First-principles data

Calculations on In$_{3}$Bi$_{2}$SbS$_{6}$ (space group Cm) with optB86b-vdW (remark: doubtful: it includes the strain energy of another functional's geometry) yield a mixing energy relative to InBiS$_{2}$ and InSbS$_{2}$ in the R3m structure of 2.882 meV/atom.